Simulation summary

Within r2SCAN+rVV10, Bi3PbSc4 (Pm-3m, no. 221) is found to have a ρ_calc of 7.90 g/cm3, an energy above the convex hull of competing phases of 51 meV atom⁻¹, a cohesive energy of the solid of 4.18 eV per atom and a density of states at the Fermi level of 0.28 per eV per atom. Nb2In2C (P63/mmc) was studied in r2SCAN+rVV10, where its formation energy per atom equals -0.44 eV per atom. Within r2SCAN+rVV10, K3SbH2 (P31) is found to have a formation energy per atom of -0.43 eV per atom. Within DD-r2SCANH with spin-orbit coupling, Ba12Zn12ZrTiS28 (I4/m) is found to have a DD-r2SCANH minimum direct gap minus fundamental gap of 0.00 eV.